First-principles data

| Formula | Symmetry | System | Method | Remark | Surface energy [J/m²] |
|---|---|---|---|---|---|
| Al3Co | No. 194 | (0001) facet, 11.2 Å slab | hybrid DFT (HSE06) | doubtful: it includes the strain energy of another functional's geometry | 1.81 |
| Cu2Nb | No. 194 | (10-10) facet, 12.5 Å slab | hybrid DFT (HSE06) | doubtful: it includes the strain energy of another functional's geometry | 1.80 |
| Ir4Sc3Ti | No. 123 | (110) facet, 8.7 Å slab | BLYP | doubtful: it includes the strain energy of another functional's geometry | 1.45 |
| B11 TiAg | P4/nmm | (101) surface, 8.1 Å film | DFT-PBEsol | - | 1.90 |
| rock-salt sodium hydride | - | (001) facet, 14.3 Å slab | DFT-PBEsol | - | 0.23 |
| AsGa2InSb2 | No. 44 | (100) facet, 8.6 Å slab | PET-OMat-S+D3(BJ) (machine-learned potential) | - | 0.65 |
| TaNb2Mo3 | P4/mmm | (101) surface, 9.1 Å film | DFT-PBEsol | - | 3.29 |
| strontium molybdate(VI) | No. 14 | (001) facet, 7.0 Å slab | DFT-PBEsol | - | 0.31 |